Calculations on orthorhombic K₂Ag₂TiSe₄ (space group C222) with DFT (r2SCAN) yield a hole effective mass mh* harmonically averaged over directions of 0.702 m_0.

Calculations on monoclinic BaBiBO₄ (space group C2/m) with DFT-PBEsol (remark: doubtful) yield a hole effective mass mh* harmonically averaged over directions of 2.496 m_0.

With vdW-DF-cx, we obtain for monoclinic Ba₂YTaO₆ (space group C2/m) (remark: doubtful) a hole effective mass mh* harmonically averaged over directions of 1.814 m_0.

With r2SCAN+D3(BJ), we obtain for rhombohedral Ba₂LaTaS₆ (space group R3̄) (remark: doubtful) a hole effective mass mh* harmonically averaged over directions of 0.490 m_0.

Calculations on orthorhombic ScSeF (space group Cmcm) with MS0 yield a hole effective mass mh* harmonically averaged over directions of 0.527 m_0.

Calculations on Cs4Li4Te3S (space group I4mm) with DFT (r2SCAN) yield a hole effective mass mh* harmonically averaged over directions of 0.904 m_0.

With DFT (r2SCAN), we obtain for trigonal Sr₃SeTe₂ (space group P3̄m1) a hole effective mass mh* harmonically averaged over directions of 0.425 m_0, a polycrystalline shear modulus in the Voigt-Reuss-Hill approximation of 24.48 GPa, a VRH Young's modulus of 60.40 GPa, an elastic stiffness constant C11 of 68.18 GPa and an elastic stiffness constant C12 of 19.48 GPa.

With DFT-PBEsol, we obtain for Zn2SnGe2O8 (space group C2/m) (remark: doubtful) a hole effective mass mh* harmonically averaged over directions of 1.489 m_0.

Calculations on trigonal Pb₂CdSe₂Te (space group P3m1) with GLLB-SC yield a hole effective mass mh* harmonically averaged over directions of 0.535 m_0.

Calculations on monoclinic InAlSSe (space group Pm) with r2SCAN+rVV10 yield a hole effective mass mh* harmonically averaged over directions of 0.507 m_0.

Calculations on trigonal YScGaN₃ (space group P3m1) with DFT-PBEsol yield a hole effective mass mh* harmonically averaged over directions of 0.629 m_0, a polycrystalline shear modulus in the Voigt-Reuss-Hill approximation of 80.48 GPa, a VRH Young's modulus of 212.2 GPa, an elastic stiffness constant C11 of 347.8 GPa and an elastic stiffness constant C12 of 140.4 GPa.

With DFT-PBEsol, we obtain for monoclinic RbKS₅ (space group Cm) (remark: doubtful) a hole effective mass mh* harmonically averaged over directions of 2.389 m_0.

With DFT-PBEsol, we obtain for Sr3In4O9 (space group R32) (remark: doubtful) a hole effective mass mh* harmonically averaged over directions of 2.048 m_0.

With TPSS, we obtain for rhombohedral LuCoH₆ (space group R3̄m) (remark: doubtful: the cell may not be fully relaxed) a hole effective mass mh* harmonically averaged over directions of 0.288 m_0.

Calculations on trigonal TiSi₂C₃ (space group P3m1) with DFT-PBEsol yield a hole effective mass mh* harmonically averaged over directions of 0.808 m_0, a polycrystalline shear modulus in the Voigt-Reuss-Hill approximation of 72.13 GPa, a VRH Young's modulus of 193.2 GPa, an elastic stiffness constant C11 of 387.3 GPa and an elastic stiffness constant C12 of 113.5 GPa.

With r2SCAN+rVV10, we obtain for Sc2CuAgSn2S6 (space group Cm) a hole effective mass mh* harmonically averaged over directions of 0.574 m_0.